When KRb₃Sr₄Bi₂As₂ in Imm2 is calculated with hybrid DFT (HSE06), the mean separation ⟨d⟩ between arsenic and its 5 closest neighbors is 3.205 Å.